DFT results

r2SCAN+rVV10 run on clean Si(001)-2×1, with its top layer of Ge, reaction Te (adatom) + Ge (top layer) → Te (top layer) + Ge (adatom) (incorporation of an adatom), 2.36 nm² cell (remark: includes a rearrangement of the surface) finished: Hirshfeld charge of the Te atom (in the top layer) = 0.09 e